First-principles data

Formula  Symmetry  System  lab value  Functional  Remark  Result
BaScCuS$_3$  Cmcm, no. 63  -  -  r2SCAN  -  lattice constant a 3.894 Å; lattice constant b 13.45 Å; lattice constant c 9.805 Å; density 4.425 g/cm³; mean distance to the nearest neighbour 2.489 Å
Si$_3$CO$_8$  C2, no. 5  -  -  PBEsol  -  lattice constant a 7.028 Å; lattice constant b 11.16 Å; lattice constant c 4.651 Å; density 2.206 g/cm³; mean distance to the nearest neighbour 1.524 Å; β of the conventional cell 112.3 °
IBr  Cmcm, no. 63  -  IBr (orthorhombic, Cmc21): density 4.416 g/cm³ (279 K)  r²SCAN+D3(BJ)  -  lattice constant a 6.984 Å; lattice constant b 4.950 Å; lattice constant c 8.681 Å; density 4.578 g/cm³; mean distance to the nearest neighbour 2.720 Å; mean distance from Br to its 2 nearest neighbours 2.720 Å
Li$_4$RaSb$_2$  R$\bar{3}$m, no. 166  ε$_{biax}$ = +1% in the (0001) plane  -  HSE06  -  lattice constant a 4.837 Å; lattice constant c 26.83 Å; density 4.557 g/cm³; mean distance to the nearest neighbour 2.937 Å; shortest distance from Sb to its first shell of neighbours 2.811 Å; longest distance from Sb to its first shell of neighbours 3.058 Å
Au$_3$Cu$_5$  Cmmm, no. 65  12 GPa  -  r2SCAN  -  lattice constant a 7.302 Å; lattice constant b 7.567 Å; lattice constant c 3.757 Å; density 14.53 g/cm³; mean distance to the nearest neighbour 2.583 Å; shortest distance from Au to its first shell of neighbours 2.554 Å
SrCaAu$_2$Zn  Imm2, no. 44  uniaxially strained by +1% along [001]  -  r2SCAN  -  lattice constant a 4.239 Å; lattice constant b 6.351 Å; lattice constant c 9.146 Å; density 7.917 g/cm³; mean distance to the nearest neighbour 2.883 Å; shortest distance from Sr to its first shell of neighbours 3.182 Å
Ti$_3$Pd$_3$GeSi$_2$  P$\bar{6}$2m, no. 189  -  -  r2SCAN  -  lattice constant a 6.444 Å; lattice constant c 3.773 Å; density 7.241 g/cm³; mean distance to the nearest neighbour 2.514 Å
Ga$_4$BAs$_4$Sb  R3m, no. 160  -  -  r2SCAN  -  lattice constant a 3.964 Å; lattice constant c 48.79 Å; density 5.336 g/cm³; mean distance to the nearest neighbour 2.365 Å
TeS2  R-3m  -  -  HSE06+D3  -  lattice constant a 3.769 Å; lattice constant c 18.47 Å; density 4.202 g/cm³; mean distance to the nearest neighbour 2.653 Å; shortest distance from S to its first shell of neighbours 2.653 Å; longest distance from S to its first shell of neighbours 2.653 Å
Ga2Al5As7  R3m  -  -  r2SCAN  -  lattice constant a 4.013 Å; lattice constant c 68.78 Å; density 4.147 g/cm³; mean distance to the nearest neighbour 2.456 Å
HfTa2N  P4/nmm  -  -  r2SCAN  -  lattice constant a 3.291 Å; lattice constant c 11.16 Å; density 15.23 g/cm³; mean distance to the nearest neighbour 2.310 Å; shortest distance from N to its first shell of neighbours 2.130 Å; longest distance from N to its first shell of neighbours 2.328 Å
Mo$_3$S$_4$SeTe  Cm, no. 8  2 GPa  -  r²SCAN+D3(BJ)  -  lattice constant a 12.68 Å; lattice constant b 3.235 Å; lattice constant c 9.800 Å; density 6.088 g/cm³; mean distance to the nearest neighbour 2.437 Å; shortest distance from Mo to its first shell of neighbours 2.381 Å
TaCo$_2$B$_2$  I4/mmm, no. 139  ε$_{biax}$ = -1.5% in the (110) plane  -  r2SCAN  -  lattice constant a 3.342 Å; lattice constant c 8.295 Å; density 11.49 g/cm³; mean distance to the nearest neighbour 2.040 Å; shortest distance from Ta to its first shell of neighbours 2.504 Å; longest distance from Ta to its first shell of neighbours 2.663 Å
Ta4CoP  I422  -  -  r2SCAN  -  lattice constant a 6.112 Å; lattice constant c 4.930 Å; density 14.67 g/cm³; mean distance to the nearest neighbour 2.558 Å
rock-salt ZrN  Fm$\bar{3}$m, no. 225  -  a = 4.576 Å (cubic, combustion-synthesized powder), density 7.09 g/cm³ (fcc)  r2SCAN  -  lattice constant a 4.586 Å; density 7.247 g/cm³; mean distance to the nearest neighbour 2.293 Å; mean distance from Zr to its 6 nearest neighbours 2.293 Å
MgBeSe$_2$  I$\bar{4}$2d, no. 122  -  -  r2SCAN  -  lattice constant a 5.640 Å; lattice constant c 10.72 Å; density 3.725 g/cm³; mean distance to the nearest neighbour 2.336 Å
Sc$_2$O$_2$S  P$\bar{3}$m1, no. 164  ε$_{biax}$ = +1.5% in the (0001) plane  -  r2SCAN  -  lattice constant a 3.594 Å; lattice constant c 6.197 Å; density 3.688 g/cm³; mean distance to the nearest neighbour 2.245 Å; shortest distance from O to its first shell of neighbours 2.123 Å; longest distance from O to its first shell of neighbours 2.138 Å
Mg$_5$ZnS$_2$Te$_4$  P3m1, no. 156  ε$_{biax}$ = +2.4% in the (0001) plane  -  HSE06  -  lattice constant a 4.439 Å; lattice constant c 21.07 Å; density 3.517 g/cm³; mean distance to the nearest neighbour 2.611 Å; shortest distance from S to its first shell of neighbours 2.348 Å; longest distance from S to its first shell of neighbours 2.629 Å
ScPt$_2$Zn  I4/mmm, no. 139  -  -  r2SCAN  -  lattice constant a 4.103 Å; lattice constant c 7.426 Å; density 13.29 g/cm³; mean distance to the nearest neighbour 2.767 Å; shortest distance from Zn to its first shell of neighbours 2.767 Å; longest distance from Zn to its first shell of neighbours 2.901 Å
Sr$_2$MnO$_3$  Immm, no. 71  uniaxially strained by -1% along [010]  -  r2SCAN  -  lattice constant a 3.589 Å; lattice constant b 3.855 Å; lattice constant c 12.71 Å; density 5.254 g/cm³; mean distance to the nearest neighbour 2.136 Å; shortest distance from O to its first shell of neighbours 1.927 Å
V2O5  P-1  +1% uniaxial strain along [100]  -  rVV10  doubtful  lattice constant a 4.325 Å; shortest distance from O to its first shell of neighbours 1.599 Å
Cd$_5$HgZn$_2$Se$_8$  P3m1, no. 156  -  -  r2SCAN  -  lattice constant a 4.248 Å; lattice constant c 28.04 Å; density 5.779 g/cm³; mean distance to the nearest neighbour 2.587 Å
RhSn$_2$  I4/mcm, no. 140  ε$_{biax}$ = +1% in the (001) plane  unstrained RhSn2 (C16, I4/mcm): a = 6.4, c = 5.64 Å (above 500 C form); unstrained RhSn2 (CoGe2 type): density 9.39 g/cm³ (low-temperature form)  r2SCAN  -  lattice constant a 6.499 Å; lattice constant c 5.669 Å; density 9.441 g/cm³; mean distance to the nearest neighbour 2.817 Å; shortest distance from Rh to its first shell of neighbours 2.817 Å; longest distance from Rh to its first shell of neighbours 2.834 Å
In$_3$Al$_2$AsSb$_4$  R3m, no. 160  2 GPa  -  r2SCAN  -  lattice constant a 4.412 Å; lattice constant c 53.95 Å; density 5.260 g/cm³; mean distance to the nearest neighbour 2.642 Å; shortest distance from Al to its first shell of neighbours 2.435 Å; longest distance from Al to its first shell of neighbours 2.676 Å
Rb$_2$Sn$_2$SbBi  Cm, no. 8  -  -  PBEsol  -  lattice constant a 7.713 Å; lattice constant b 4.476 Å; lattice constant c 13.50 Å; density 5.268 g/cm³; mean distance to the nearest neighbour 3.184 Å; mean distance from Sn to its 3 nearest neighbours 2.948 Å
wolframite-type ScTaO$_4$  -  -  -  HSE06  -  lattice constant a 4.801 Å; lattice constant b 5.686 Å; lattice constant c 5.109 Å; density 6.906 g/cm³; mean distance to the nearest neighbour 1.951 Å; β of the conventional cell 91.44 °
W$_2$NiAl$_3$  R$\bar{3}$m, no. 166  uniaxially strained by -1.5% along [0001]  -  r2SCAN  -  lattice constant a 5.007 Å; lattice constant c 11.19 Å; density 10.41 g/cm³; mean distance to the nearest neighbour 2.476 Å; shortest distance from Ni to its first shell of neighbours 2.359 Å; longest distance from Ni to its first shell of neighbours 2.359 Å
MgCd$_2$Sn$_2$Se$_5$  R3m, no. 160  -  -  r2SCAN  -  lattice constant a 4.087 Å; lattice constant c 50.28 Å; density 6.037 g/cm³; mean distance to the nearest neighbour 2.870 Å
BSi$_2$As  I$\bar{4}$2d, no. 122  ε$_{biax}$ = -0.75% in the (001) plane  -  HSE06  -  lattice constant a 5.033 Å; lattice constant c 10.07 Å; density 3.695 g/cm³; mean distance to the nearest neighbour 2.105 Å; shortest distance from As to its first shell of neighbours 2.375 Å; longest distance from As to its first shell of neighbours 2.375 Å
Pb$_3$Zn$_2$Se$_5$  R3m, no. 160  -  -  r²SCAN+rVV10  -  lattice constant a 4.145 Å; lattice constant c 54.66 Å; density 7.028 g/cm³; mean distance to the nearest neighbour 2.627 Å; shortest distance from Pb to its first shell of neighbours 2.853 Å; longest distance from Pb to its first shell of neighbours 2.881 Å
AuAl  Pnma, no. 62  -  AuAl (monoclinic B31, P21/m): density 10.7 g/cm³  PBEsol  -  lattice constant a 6.170 Å; lattice constant b 3.520 Å; lattice constant c 6.272 Å; density 10.92 g/cm³; mean distance to the nearest neighbour 2.591 Å
Cd2Hg2ZnSe5  Cm  +1.5% biaxial strain in the (001) plane  -  r2SCAN  -  lattice constant a 14.40 Å; lattice constant b 4.336 Å; lattice constant c 10.46 Å; density 6.427 g/cm³; mean distance to the nearest neighbour 2.589 Å; shortest distance from Cd to its first shell of neighbours 2.654 Å